Calculated properties

| Formula | Symmetry | Method | Theoretical energy band gap [eV] |
|---|---|---|---|
| ZrZnBi | I4/mmm | HISS+SOC | 0.0 |